Q: What does r2SCAN give for Si-terminated fluorite NiSi2(111) with a flat, clean surface (cut leaving the top layer 0.78 Å over a (Ni) layer, lateral cell area 151 Å²)?
A: The relaxation of the surface layer spacing d12 (positive if it expands) is -9.3 %.